crystal, theory, "height above the crystal of the lowest other structure found, as a learned potential alone relaxes both [meV per atom]"
NaCl-type silver iodide, the learned potential PET-MAD, -48